Computed values

DFT-PBE gives the orthorhombic TiIrO<sub>4</sub>(010) surface (Cmmm) (d<sub>slab</sub> = 6.5 Å) a mean nearest-neighbour distance of 1.918 angstrom, a slab thickness between the outermost nuclei of 5.975 angstrom and a shortest nearest-neighbor distance of 1.816 angstrom. DFT-PBEsol gives the (10-11) surface of Cu4Al (R-3m) (6.8 Å film) a mean nearest-neighbour distance of 2.455 angstrom, a slab thickness between the outermost nuclei of 5.677 angstrom and a shortest nearest-neighbor distance of 2.442 angstrom. DFT-PBE gives the orthorhombic PtSi(100) surface (d<sub>slab</sub> = 11.3 Å) a mean nearest-neighbour distance of 2.413 angstrom, a slab thickness between the outermost nuclei of 10.33 angstrom and a shortest nearest-neighbor distance of 2.367 angstrom. PBE+D3(BJ) predicts that a 2D slab of ordered Mg0.5Cd0.5Cl2 (C2/m) (2 monolayers) has a mean nearest-neighbour distance of 2.540 angstrom, a distance between the outermost atomic planes of 8.776 angstrom and an average interlayer distance d of 5.895 angstrom. DFT-PBEsol gives the orthorhombic SnSeS(110) surface (Imma) (d<sub>slab</sub> = 10.6 Å) a mean nearest-neighbour distance of 2.566 angstrom, a slab thickness between the outermost nuclei of 8.739 angstrom and a shortest nearest-neighbor distance of 2.477 angstrom. DFT-PBEsol gives the cubic Ru(111) surface (Fm-3m) (d<sub>slab</sub> = 6.5 Å) a mean nearest-neighbour distance of 2.600 angstrom, a slab thickness between the outermost nuclei of 4.192 angstrom and a shortest nearest-neighbor distance of 2.600 angstrom. PBE+D3(BJ) predicts that a nanosheet of trigonal VTeSe (P3m1) (2 layers thick) has a mean nearest-neighbour distance of 2.546 angstrom, a distance between the outermost atomic planes of 9.577 angstrom and an average interlayer distance d of 6.263 angstrom. PBE+D3(BJ) predicts that a nanosheet of rhombohedral GaSbTe<sub>3</sub> (R3m) (3 layers thick) has a mean nearest-neighbour distance of 2.896 angstrom, a distance between the outermost atomic planes of 26.57 angstrom and an average interlayer distance d of 9.764 angstrom. DFT-PBEsol predicts that the tetragonal InGa<sub>2</sub>B<sub>2</sub>P<sub>5</sub>(100) surface (I-4m2) (d<sub>slab</sub> = 3.6 Å) has a mean nearest-neighbour distance of 2.073 angstrom, a slab thickness between the outermost nuclei of 7.178 angstrom and a shortest nearest-neighbor distance of 1.879 angstrom. DFT-PBE predicts that the rhombohedral InAlSbBi(11-20) surface (R3m) (d<sub>slab</sub> = 4.6 Å) has a mean nearest-neighbour distance of 2.735 angstrom, a slab thickness between the outermost nuclei of 2.986 angstrom and a shortest nearest-neighbor distance of 2.683 angstrom. DFT-PBEsol gives the monoclinic HfTiO<sub>4</sub>(100) surface (C2/m) (d<sub>slab</sub> = 15.0 Å) a mean nearest-neighbour distance of 1.962 angstrom, a slab thickness between the outermost nuclei of 13.89 angstrom and a shortest nearest-neighbor distance of 1.907 angstrom. DFT-PBEsol predicts that a slab model of the (001) surface of Ta<sub>3</sub>N<sub>5</sub> (thickness ≈ 10 Å, Sb substituted for the outermost Ta) has a mean nearest-neighbour distance of 1.973 angstrom, a distance between the outermost atomic planes of 8.461 angstrom and a nearest-neighbour separation between a substitutional atom and the host film of 1.908 angstrom.